{"compound": "LaFe2Si2", "space_group": "I4/mmm", "method": "PBE", "resistivity times mean free path, ρλ (along c) [10⁻¹⁶ Ω m²]": 9.157}
{"compound": "Ta2Co", "space_group": "I4/mcm", "method": "PBEsol", "resistivity times mean free path, ρλ (along c) [10⁻¹⁶ Ω m²]": 12.57}
{"compound": "Pt2Ge3", "space_group": "P-3m1", "method": "PBE", "resistivity times mean free path, ρλ (along c) [10⁻¹⁶ Ω m²]": 12.54}
{"compound": "PtCaO2", "space_group": "R-3m", "method": "PBEsol", "remark": "doubtful", "resistivity times mean free path, ρλ (along c) [10⁻¹⁶ Ω m²]": 6.844}
{"compound": "NbSe2", "space_group": "P6_3/mmc", "system": "under an applied pressure of 2 GPa", "method": "PBE+D3(BJ)", "resistivity times mean free path, ρλ (along c) [10⁻¹⁶ Ω m²]": 31.14}
{"compound": "1T-TiSe2", "method": "PBE+D3(BJ)", "resistivity times mean free path, ρλ (along c) [10⁻¹⁶ Ω m²]": 53.38}
{"compound": "CaPd2As2", "space_group": "I4/mmm", "method": "PBE", "resistivity times mean free path, ρλ (along c) [10⁻¹⁶ Ω m²]": 10.53}
{"compound": "PdNi3GeSi", "space_group": "P3m1", "method": "PBEsol", "resistivity times mean free path, ρλ (along c) [10⁻¹⁶ Ω m²]": 11.49}
{"compound": "Hf2NbC2N", "space_group": "I4mm", "method": "PBE", "resistivity times mean free path, ρλ (along c) [10⁻¹⁶ Ω m²]": 19.55}
{"compound": "TaMoSSe3", "space_group": "P3m1", "method": "PBE+D3(BJ)", "resistivity times mean free path, ρλ (along c) [10⁻¹⁶ Ω m²]": 297.8}
{"compound": "hcp Mg", "space_group": "P6_3/mmc", "system": "under an applied pressure of 1.5 GPa", "method": "PBE", "resistivity times mean free path, ρλ (along c) [10⁻¹⁶ Ω m²]": 8.896}
{"compound": "RuMoN", "space_group": "P4/nmm", "system": "on the lattice of TaMoN", "method": "PBEsol", "remark": "doubtful", "resistivity times mean free path, ρλ (along c) [10⁻¹⁶ Ω m²]": 23.03}
{"compound": "SrFe2As2", "space_group": "I4/mmm", "method": "PBEsol", "resistivity times mean free path, ρλ (along c) [10⁻¹⁶ Ω m²]": 19.22}
{"compound": "alpha-Ta2C", "space_group": "P-3m1", "system": "under an applied pressure of 5 GPa", "method": "PBE", "resistivity times mean free path, ρλ (along c) [10⁻¹⁶ Ω m²]": 19.72}
{"compound": "Ta2Si", "space_group": "I4/mcm", "method": "PBEsol", "resistivity times mean free path, ρλ (along c) [10⁻¹⁶ Ω m²]": 16.30}
{"compound": "YRu2P2", "space_group": "I4/mmm", "method": "PBE", "resistivity times mean free path, ρλ (along c) [10⁻¹⁶ Ω m²]": 11.74}
{"compound": "IrO2", "space_group": "P42/mnm", "system": "at 2 GPa", "method": "PBEsol", "resistivity times mean free path, ρλ (along c) [10⁻¹⁶ Ω m²]": 15.28}
{"compound": "tetragonal CaSi2", "method": "PBEsol", "resistivity times mean free path, ρλ (along c) [10⁻¹⁶ Ω m²]": 30.34}
{"compound": "ZrWSi", "space_group": "P3m1", "method": "PBE", "remark": "doubtful", "resistivity times mean free path, ρλ (along c) [10⁻¹⁶ Ω m²]": 26.65}
{"compound": "CoNi3GeSi", "space_group": "P3m1", "method": "PBEsol", "resistivity times mean free path, ρλ (along c) [10⁻¹⁶ Ω m²]": 20.31}
{"compound": "TaMo2", "space_group": "I4/mmm", "method": "PBE", "resistivity times mean free path, ρλ (along c) [10⁻¹⁶ Ω m²]": 10.21}
{"compound": "LiCu2P2", "space_group": "I4/mmm", "method": "PBEsol", "resistivity times mean free path, ρλ (along c) [10⁻¹⁶ Ω m²]": 16.40}